Computed values

Within HSE06 + SOC, electrons in CdSe in P63mc is found to have a Seebeck coefficient at 300 K (doping 1e+18 per cm³) of -219 μV/K and a Seebeck coefficient at 300 K (doping 1e+19 per cm³) of -75 μV/K.